First-principles data

Crystal & Space group & Case & Theory & ΔE relative to the P1 ordered structure (100% unlike pairs) [meV per atom] \\
\hline
MgGaAlSe2TeS & P1 & P1 order with 50% unlike pairs & PBEsol & 7.662 \\